Calculated properties

[r²SCAN] FeSi2 in Cmce, Ag substituting for Fe (site 2 of 2), 1 in 8: substitution energy = 3.85 eV
[LDA] Sc3ZnO in Pm-3m, cubic, V_Zn^0 defect, 40-atom cell: density of states within about 0.4 eV of the Fermi level = 0.648 states/eV per atom
[PET-OMAD-S (machine-learned potential)] Pb3SnS3Se in R3m, rhombohedral: formation energy = -0.52 eV/atom
[HSE06] ZnSe in R3m, (11-20) surface, 9.9 Å film: electron affinity = 3.45 eV [measured: ZnSe (F-43m): electron affinity 4.06 eV]
[PBEsol+D3(BJ)] GeSe2 in I-42d, neutral Se-on-Ge antisite, 30-atom cell: calculated widest gap near the Fermi level = 1.122 eV, calculated gap between filled and empty levels = 1.122 eV [measured: undoped GeSe2 (amorphous): optical gap 2.24 eV (298 K, approximate)]
[GGA-PBEsol] NbO2 (niobium(IV) oxide) in P21/c, monoclinic, (001) facet, 7.6 Å film: work function = 4.74 eV
[Stillinger-Weber (force field)] Cd2ZnHg5S2Te6 in Cm, monoclinic: volume = 30.6 Å³/atom
[GGA-PBEsol] Mg2Cd2S3Te in P3m1, trigonal, Sb_Te defect, 1 in 4: substitution energy = 1.24 eV